1. a free-standing (011) film of 7 cation layers cut from antipolar orthorhombic (Pbca) ZrO2, indexed on a 10.1 × 5.3 × 5.1 Å cell, bare: one-shot HSE06 on r²SCAN+rVV10 orbitals and geometries (remark: not checked against measurements) surface energy (mean of both faces) 1.61 J/m2, energy relative to the bulk monoclinic (P21/c) phase 582.4 meV per cation, energy of the crystal that it was cut from relative to the bulk monoclinic (P21/c) phase 54.5 meV per cation